DFT results

formula; system; theory; shortest nonbonded distance from adsorbate N to surface H [Å]
SiH3(NMe2) adsorbed on diamond(111), with one H on each top C atom; molecular adsorbate, areal density 1.14 nm⁻²; r²SCAN+rVV10; 2.79